Simulation summary

At the r²SCAN+rVV10 level, the clean Cu(110) surface after uptake of 5.6 H atoms/nm² (0.72 nm² cell) (remark: from a provisional projection) shows a mean ICOHP per H–Cu bond, added H with 3 Cu neighbours of -1.32 eV and an average H–Cu ICOBI of added H atoms coordinated to 3 Cu of 0.17.